{"formula": "phenakite-type beryllium phosphorus nitride", "case": "temperature: 300, grain: 20, mass of: Be, mass: 31.0", "xc": "Boltzmann equation in r2SCAN, with Be's mass set to 31", "share of the lattice thermal conductivity that is tunnelling between modes at 300 K by the Boltzmann equation in r2SCAN, with one element's mass changed [%]": 1.37, "share of the heat-carrying phonons' scattering that is by four-phonon collisions at 300 K by the Boltzmann equation in r2SCAN, with one element's mass changed [%]": 1.6, "free path beyond which half of the heat is carried at 300 K by the Boltzmann equation in r2SCAN, with one element's mass changed [nm]": 310.6, "lattice thermal conductivity along a at 300 K by the Boltzmann equation in r2SCAN, with one element's mass changed [W/(m K)]": 56.39, "lattice thermal conductivity along b at 300 K by the Boltzmann equation in r2SCAN, with one element's mass changed [W/(m K)]": 56.39, "lattice thermal conductivity along c at 300 K by the Boltzmann equation in r2SCAN, with one element's mass changed [W/(m K)]": 90.61}
{"formula": "BeMgSe2", "sg": "I-42d, #122", "case": "temperature: 300, grain: 20, mass of: Be, mass: 24.3", "xc": "Boltzmann equation in r2SCAN, with Be's mass set to 24.3", "share of the lattice thermal conductivity that is tunnelling between modes at 300 K by the Boltzmann equation in r2SCAN, with one element's mass changed [%]": 0.87, "share of the heat-carrying phonons' scattering that is by four-phonon collisions at 300 K by the Boltzmann equation in r2SCAN, with one element's mass changed [%]": 7.5, "free path beyond which half of the heat is carried at 300 K by the Boltzmann equation in r2SCAN, with one element's mass changed [nm]": 90.8, "lattice thermal conductivity along a at 300 K by the Boltzmann equation in r2SCAN, with one element's mass changed [W/(m K)]": 17.75, "lattice thermal conductivity along b at 300 K by the Boltzmann equation in r2SCAN, with one element's mass changed [W/(m K)]": 17.75, "lattice thermal conductivity along c at 300 K by the Boltzmann equation in r2SCAN, with one element's mass changed [W/(m K)]": 15.93}
{"formula": "IrPTe", "sg": "Pca21, #29", "case": "temperature: 300, mass of: Te, mass: 79.0", "xc": "Boltzmann equation in r2SCAN, with Te's mass set to 79", "share of the lattice thermal conductivity that is tunnelling between modes at 300 K by the Boltzmann equation in r2SCAN, with one element's mass changed [%]": 0.23, "share of the heat-carrying phonons' scattering that is by four-phonon collisions at 300 K by the Boltzmann equation in r2SCAN, with one element's mass changed [%]": 2.4, "free path beyond which half of the heat is carried at 300 K by the Boltzmann equation in r2SCAN, with one element's mass changed [nm]": 187.3, "lattice thermal conductivity along a at 300 K by the Boltzmann equation in r2SCAN, with one element's mass changed [W/(m K)]": 28.02, "lattice thermal conductivity along b at 300 K by the Boltzmann equation in r2SCAN, with one element's mass changed [W/(m K)]": 22.29, "lattice thermal conductivity along c at 300 K by the Boltzmann equation in r2SCAN, with one element's mass changed [W/(m K)]": 29.44}
{"formula": "Al2MgP4Sn", "sg": "I-4, #82", "case": "temperature: 300, grain: 20, mass of: Sn, mass: 27.0", "xc": "Boltzmann equation in r2SCAN, with Sn's mass set to 27", "share of the lattice thermal conductivity that is tunnelling between modes at 300 K by the Boltzmann equation in r2SCAN, with one element's mass changed [%]": 0.32, "share of the heat-carrying phonons' scattering that is by four-phonon collisions at 300 K by the Boltzmann equation in r2SCAN, with one element's mass changed [%]": 7.6, "free path beyond which half of the heat is carried at 300 K by the Boltzmann equation in r2SCAN, with one element's mass changed [nm]": 241.0, "lattice thermal conductivity along a at 300 K by the Boltzmann equation in r2SCAN, with one element's mass changed [W/(m K)]": 44.95, "lattice thermal conductivity along b at 300 K by the Boltzmann equation in r2SCAN, with one element's mass changed [W/(m K)]": 44.95, "lattice thermal conductivity along c at 300 K by the Boltzmann equation in r2SCAN, with one element's mass changed [W/(m K)]": 43.36}
{"formula": "BeS2Zn", "sg": "I-42d, #122", "case": "temperature: 300, grain: 20, mass of: Be, mass: 65.4", "xc": "Boltzmann equation in r2SCAN, with Be's mass set to 65.4", "share of the lattice thermal conductivity that is tunnelling between modes at 300 K by the Boltzmann equation in r2SCAN, with one element's mass changed [%]": 0.72, "share of the heat-carrying phonons' scattering that is by four-phonon collisions at 300 K by the Boltzmann equation in r2SCAN, with one element's mass changed [%]": 10.0, "free path beyond which half of the heat is carried at 300 K by the Boltzmann equation in r2SCAN, with one element's mass changed [nm]": 267.8, "lattice thermal conductivity along a at 300 K by the Boltzmann equation in r2SCAN, with one element's mass changed [W/(m K)]": 29.91, "lattice thermal conductivity along b at 300 K by the Boltzmann equation in r2SCAN, with one element's mass changed [W/(m K)]": 29.91, "lattice thermal conductivity along c at 300 K by the Boltzmann equation in r2SCAN, with one element's mass changed [W/(m K)]": 28.78}
{"formula": "zinc-blende MgSe", "sg": "F-43m", "case": "temperature: 300, mass of: Mg, mass: 65.4", "xc": "Boltzmann equation in r2SCAN, with Mg's mass set to 65.4", "share of the lattice thermal conductivity that is tunnelling between modes at 300 K by the Boltzmann equation in r2SCAN, with one element's mass changed [%]": 0.82, "share of the heat-carrying phonons' scattering that is by four-phonon collisions at 300 K by the Boltzmann equation in r2SCAN, with one element's mass changed [%]": 13.5, "free path beyond which half of the heat is carried at 300 K by the Boltzmann equation in r2SCAN, with one element's mass changed [nm]": 59.1, "lattice thermal conductivity along a at 300 K by the Boltzmann equation in r2SCAN, with one element's mass changed [W/(m K)]": 17.87, "lattice thermal conductivity along b at 300 K by the Boltzmann equation in r2SCAN, with one element's mass changed [W/(m K)]": 17.87, "lattice thermal conductivity along c at 300 K by the Boltzmann equation in r2SCAN, with one element's mass changed [W/(m K)]": 17.87}
{"formula": "zinc-blende GeSi", "sg": "F-43m", "case": "temperature: 300, mass of: Si, mass: 72.6", "xc": "Boltzmann equation in r2SCAN, with Si's mass set to 72.6", "share of the lattice thermal conductivity that is tunnelling between modes at 300 K by the Boltzmann equation in r2SCAN, with one element's mass changed [%]": 0.49, "share of the heat-carrying phonons' scattering that is by four-phonon collisions at 300 K by the Boltzmann equation in r2SCAN, with one element's mass changed [%]": 7.4, "free path beyond which half of the heat is carried at 300 K by the Boltzmann equation in r2SCAN, with one element's mass changed [nm]": 305.1, "lattice thermal conductivity along a at 300 K by the Boltzmann equation in r2SCAN, with one element's mass changed [W/(m K)]": 79.64, "lattice thermal conductivity along b at 300 K by the Boltzmann equation in r2SCAN, with one element's mass changed [W/(m K)]": 79.64, "lattice thermal conductivity along c at 300 K by the Boltzmann equation in r2SCAN, with one element's mass changed [W/(m K)]": 79.64}
{"formula": "cubic aluminum antimonide", "case": "temperature: 300, mass of: Sb, mass: 209.0", "xc": "Boltzmann equation in r2SCAN+rVV10, with Sb's mass set to 209", "share of the lattice thermal conductivity that is tunnelling between modes at 300 K by the Boltzmann equation in r2SCAN, with one element's mass changed [%]": 0.51, "share of the heat-carrying phonons' scattering that is by four-phonon collisions at 300 K by the Boltzmann equation in r2SCAN, with one element's mass changed [%]": 20.6, "free path beyond which half of the heat is carried at 300 K by the Boltzmann equation in r2SCAN, with one element's mass changed [nm]": 314.2, "lattice thermal conductivity along a at 300 K by the Boltzmann equation in r2SCAN, with one element's mass changed [W/(m K)]": 45.58, "lattice thermal conductivity along b at 300 K by the Boltzmann equation in r2SCAN, with one element's mass changed [W/(m K)]": 45.58, "lattice thermal conductivity along c at 300 K by the Boltzmann equation in r2SCAN, with one element's mass changed [W/(m K)]": 45.58}